Simulation summary

Within optB88-vdW//rev-vdW-DF2, the CHNH* fragmentation step giving CH* + NH* on an Mo(111) slab (remark: not checked against measurements) is found to have a surface reaction energy ΔE, each adsorbate in its own cell of -0.88 eV.